PBE gives zinc-blende CoN (-3.6% uniaxial strain along [111], other dimensions held) an average distance from each atom to its closest neighbor of 1.801 Å, a shortest bond length from Co to its first coordination sphere of 1.801 Å and a longest Co bond length in the first coordination shell of 1.823 Å.
PBE gives Al2PtCo in P4/mmm (on the lattice of CoNiAl2) an average distance from each atom to its closest neighbor of 2.455 Å and an avg. NN distance at the Pt site (8 neighbors) of 2.567 Å.
PBE predicts that TiGe in F-43m (on the lattice of PbGe) has an average distance from each atom to its closest neighbor of 2.784 Å and an avg. NN distance at the Ti site (4 neighbors) of 2.784 Å.
PBE predicts that TiHfGe2Si2 in F222 (+1.6% biaxial strain in the (010) plane, other dimensions held) has an average distance from each atom to its closest neighbor of 2.689 Å, a shortest bond length from Ti to its first coordination sphere of 2.710 Å and a longest Ti bond length in the first coordination shell of 2.930 Å.
PBEsol predicts that HfZr5N6 in C2/m (+2% biaxial strain in the (100) plane, other dimensions held) has an average distance from each atom to its closest neighbor of 2.278 Å, a shortest bond length from Zr to its first coordination sphere of 2.285 Å and a longest Zr bond length in the first coordination shell of 2.345 Å.
r²SCAN predicts that Sr2HfPbO6 in P4/mmm (on the lattice of Sr2HfTiO6) has an average distance from each atom to its closest neighbor of 2.163 Å and an avg. NN distance at the Pb site (6 neighbors) of 2.021 Å.
r²SCAN gives Al2Ga3InP6 in P3m1 (on the lattice of InGa3Al2As6) an average distance from each atom to its closest neighbor of 2.459 Å and an avg. NN distance at the P site (4 neighbors) of 2.488 Å.
PBE+D3(BJ) gives TaInAs2Cl2 in Pm (+1.6% biaxial strain in the (001) plane, other dimensions held) an average distance from each atom to its closest neighbor of 2.549 Å, a shortest bond length from As to its first coordination sphere of 2.473 Å and a longest As bond length in the first coordination shell of 2.667 Å.
r2SCAN+D3(BJ) gives Sn2S3Se in P-3m1 (on the lattice of Mo2S3Se) an average distance from each atom to its closest neighbor of 2.526 Å and an avg. NN distance at the Sn site (6 neighbors) of 2.548 Å.
PBE predicts that ZrTiS3O in Amm2 (on the lattice of HfZrS3O) has an average distance from each atom to its closest neighbor of 2.307 Å and an avg. NN distance at the Ti site (2 neighbors) of 2.096 Å.
PBE gives Hf3NbO8 in I-42m (-1.5% uniaxial strain along [001], other dimensions held) an average distance from each atom to its closest neighbor of 2.046 Å, a shortest bond length from Nb to its first coordination sphere of 1.996 Å and a longest Nb bond length in the first coordination shell of 1.996 Å.
PBE predicts that MnCu6O8 in R-3m (on the lattice of Ni6MnO8) has an average distance from each atom to its closest neighbor of 1.946 Å and an avg. NN distance at the Cu site (6 neighbors) of 2.089 Å.